| Compound | Space group | System | Functional | Remark | Result |
|---|---|---|---|---|---|
| ordered SnS0.5Te0.5 | R-3m, #166 | point defect P_S, 1 of 7 replaced | r2SCAN | - | unit-cell edge length a 4.307 Å; c-axis lattice parameter 20.84 Å; average distance from the impurity site to the 6 nearest atoms 2.840 Å; change in average atomic volume -0.902 % |
| Ti2Mo2CN | Imm2, #44 | - | PET-OMat-S (machine-learned potential) | - | polycrystalline shear modulus in the Voigt-Reuss-Hill approximation 67.94 GPa; VRH Young's modulus 181.5 GPa |
| ordered Ta0.5Nb0.5SSe | P3m1, #156 | point defect As_S (next to 3 Nb), 25% As substitution | SCAN | - | electronic DOS in a window of about ±0.4 eV centered on the Fermi energy 0.715 states/eV per atom |
| WMoO6 | P4mm | Nb substituting for Mo, 1 in 4 | BLYP | doubtful: it includes the strain energy of another functional's geometry | substitution energy E_sub -0.2 eV |
| Sn2W2S4Te3Se | P3m1 | - | PET-OMAD-S (machine-learned potential) | doubtful: it includes the strain energy of another functional's geometry | formation energy referenced to the P3m1 phases of SnWS2Se2 and SnWS2Te2 26.56 meV per atom |
| ordered CdAl2Se1.5S2.5 | Cm, #8 | - | PET-MAD-S 1.6 (machine-learned potential) | - | polycrystalline shear modulus in the Voigt-Reuss-Hill approximation 32.54 GPa; VRH Young's modulus 86.21 GPa; max. Γ phonon freq. (computed cell) 409.5 cm-1; formation energy referenced to the I41/amd phases of CdAl2S4 and CdAl2Se4 12.54 meV per atom; Poisson's ratio (Hill) 0.325; longitudinal sound velocity vl (polycrystalline) 5.474 km s⁻¹ |
| FeCo2Ni | Pmm2, #25 | - | PET-OMat-S (machine-learned potential) | - | average volume per atom 11 A^3/atom |
| zinc silicon nitride (ZnSiN2) | R3m, #160 | (11-20) surface plane, 6.2-Å-thick slab | LDA | - | ionisation energy 5.8 eV |
| ordered LiGaSe1.5S0.5 | Cm, #8 | - | SevenNet-l3i5 (machine-learned potential) | - | average volume per atom 23 A^3/atom |
| TiSiC2(11-20) | P3m1, #156 | 4.9-Å-thick slab | PBEsol | - | electron affinity χ 3.9 eV |
| In3NPAs | P3m1 | (11-20) surface, 4.0 Å film | PBE | - | ionisation energy 5.1 eV |
| ordered In0.25Ga0.75Te0.5Se0.5 | P3m1, #156 | point defect Hg_Ga (next to 1 Ga and 3 Se), 1 of 12 replaced | revPBE+D3(BJ) | doubtful: the moment doesn't fit the electron count, so bands are partly filled on this k-mesh | M_tot per cell 0.554 μ_B; largest local spin magnetic moment μ_spin 0.033 μ_B |
| lanthanum aluminum oxide (LaAlO3) | Imma, #74 | point defect Sn_Al, 1 of 8 replaced | PET-OMat-S (machine-learned potential) | - | substitution energy E_sub 5.5 eV |
| Ba2HfS4 | I4/mmm, #139 | - | PBEsol | - | calculated widest gap in the density of states around EF 0.673 eV; calculated energy gap between occupied and unoccupied states 0.673 eV |
| ZrTiNO | R3m | neutral Ti vacancy, 28-atom cell | r2SCAN | - | average outward displacement of the defect's nearest neighbors 0.137 Å; maximum host-atom displacement 0.190 Å |
| ZrNb(001) | P2_1/m, #11 | 11.3-Å-thick slab | PBEsol | - | average nearest-neighbor distance ⟨dNN⟩ 2.776 Å; vertical distance between the film's topmost and bottommost nuclei 9.516 Å; minimum nearest-neighbour distance 2.727 Å |
| ordered In1.5Ga0.5O3 | R3, #146 | - | SevenNet-l3i5 (machine-learned potential) | - | average volume per atom 12 A^3/atom |
| α-lead monoxide | P4/nmm, #129 | two-dimensional structure, 3-layer slab | HSE06@PBE | - | ionisation energy 4.9 eV |
| ordered Ta0.5Nb1.5Mo | P-3m1, #164 | - | PBE | doubtful: it includes the strain energy of another functional's geometry | formation energy from the elements -0.1 eV/atom |
| InAg2AuO2 | P2_1/m, #11 | - | SevenNet-0 (machine-learned potential) | - | formation energy from the elements -0.3 eV/atom |
| K4IrO4 | I4/m, #87 | - | PW91 | - | total magnetic moment per atom 0.3 μB/atom |
| Co2Al5 | C2/m | (100) surface, 4.2 Å film | PBE | - | work function φ 4.4 eV |
| Cd2SSe | P4/mmm | - | RPBE | doubtful: it includes the strain energy of another functional's geometry | formation energy from the elements -0.4 eV/atom |
| CoIrNi2Si8 | C2/m, #12 | - | LDA | - | ρ 6.201 g/cc; average nearest-neighbor distance ⟨dNN⟩ 2.309 Å; unit-cell edge length a 12.68 Å; b-axis lattice constant 3.806 Å; c-axis lattice parameter 6.675 Å; β (conventional cell) 99.43 degrees |